Calculated properties

Ta2NbAl9 in I4/mmm, #139, Pb atom occupying an Al lattice site (PbAl) (site 4 of 4), 1-in-36 replacement / r2SCAN meta-GGA / substitutional energy 2.54 eV
ordered AlP0.25As0.25Sb0.5 in P3m1, #156, In atom occupying an Al lattice site (InAl) (next to 1 As and 3 Sb), 1-in-36 replacement / GGA-PBEsol / substitutional energy 0.48 eV